Calculations on a Zn atom (with a share of the trapped electrons; neighbours O at 1.98 and 1.98 Å; H at 1.67 Å; nearest metal In at 2.57 Å; 1.53 Å from the defect) at an O vacancy with one H 2.0 Å away (charge -1; as H on metal; the missing O was bonded to 3 In and 1 Zn; the metals nearest to the vacant site are Zn at 1.5 Å, In at 2.0 Å, In at 2.3 Å, In at 2.8 Å and In at 3.0 Å) in amorphous indium zinc oxide with an atomic In:Zn ratio of 1:1 with LAK on r2SCAN geometries (remark: such values missed their lab check; a learned potential made the glass; it may ionize in a larger cell; metals trap two of the electrons, and in HSE06 such forms are almost never as stable as charge +1) yield a quadrupole coupling C_Q of ⁶⁷Zn of -9.4 MHz and a field-gradient asymmetry η of 0.51. With LAK on r2SCAN geometries, we obtain for a Zn atom (bonded to 3 O; to 4 O without the defect; 2.57 Å from the defect) at an O vacancy holding two H (charge +2; as one H on metal and a hydroxyl; the missing O was bonded to 2 Ga and 1 Zn; nearest metals Ga at 1.8 Å, Ga at 1.9 Å, Zn at 2.6 Å, Zn at 3.2 Å and Ga at 3.4 Å) in amorphous In-Ga-Zn oxide (In:Ga:Zn = 1:3:6) (remark: such values missed their lab check; a learned potential made the glass) a quadrupole coupling C_Q of ⁶⁷Zn of 57.0 MHz. With r2SCAN, we obtain for a Zn atom (with a share of the trapped electrons; neighbours O at 2.03, 2.06 and 2.44 Å; nearest metal Ga at 2.43 Å; 1.74 Å from the defect) at an O vacancy (charge 0; the missing O was bonded to 2 Ga and 1 Zn; nearest metals Ga at 1.7 Å, Zn at 1.7 Å, Ga at 2.4 Å, Ga at 3.2 Å and Ga at 3.5 Å) in amorphous gallium zinc oxide with an atomic Ga:Zn ratio of 2:1 (remark: such values missed their lab check; a learned potential made the glass; the sign means little, as η is near 1) a quadrupole coupling C_Q of ⁶⁷Zn of 20.8 MHz and a field-gradient asymmetry η of 0.93. Calculations on a Zn atom (bonded to 5 O; to 4 O without the defect; 2.63 Å from the defect) at interstitial H (charge +1; as a hydroxyl; nearest metals Ga at 2.4 Å, Ga at 2.4 Å, Zn at 2.6 Å, Zn at 2.7 Å and In at 2.8 Å) in amorphous In-Ga-Zn oxide (In:Ga:Zn = 1:2:1) with HSE06 on r2SCAN geometries (remark: such values missed their lab check; a learned potential made the glass) yield a quadrupole coupling C_Q of ⁶⁷Zn of -37.0 MHz. Calculations on a Zn atom (bonded to 4 O; 2.02 Å from the defect) at an O vacancy (charge +2; the missing O was bonded to 1 In and 3 Zn; nearest metals Zn at 2.0 Å, Zn at 2.2 Å, Zn at 2.5 Å, In at 2.6 Å and In at 3.3 Å) in amorphous indium zinc oxide with an atomic In:Zn ratio of 1:5 with LAK on r2SCAN geometries (remark: such values missed their lab check; a learned potential made the glass) yield a quadrupole coupling C_Q of ⁶⁷Zn of 26.8 MHz. With HSE06 on r2SCAN geometries, we obtain for a Zn atom (bonded to 4 O; 3.74 Å from the defect) at interstitial H (charge -1; as H on metal; nearest metals Zn at 1.7 Å, In at 1.9 Å, Zn at 2.2 Å, Zn at 3.3 Å and In at 3.5 Å) in amorphous oxide with a metal composition of In:Ga:Zn = 5:1:6 (remark: such values missed their lab check; a learned potential made the glass; usually not the lowest form at this charge) a quadrupole coupling C_Q of ⁶⁷Zn of -24.2 MHz. Calculations on a Zn atom (bonded to 5 O; 3.83 Å from the defect) at an O vacancy (charge +2; the missing O was bonded to 1 In, 2 Ga and 1 Zn; nearest metals Zn at 2.4 Å, Ga at 2.5 Å, In at 2.8 Å, Ga at 2.9 Å and Ga at 3.5 Å) in amorphous oxide with a metal composition of In:Ga:Zn = 3:2:1 with LAK on r2SCAN geometries (remark: such values missed their lab check; a learned potential made the glass) yield a quadrupole coupling C_Q of ⁶⁷Zn of 12.7 MHz. With LAK on r2SCAN geometries, we obtain for a Zn atom (bonded to 4 O at 1.87 to 2.00 Å) in amorphous oxide with a metal composition of In:Ga:Zn = 2:1:2 (non-defective cell, melt-quench realization 7) (remark: such values missed their lab check; a learned potential made the glass; the sign means little, as η is near 1) a quadrupole coupling C_Q of ⁶⁷Zn of 19.2 MHz.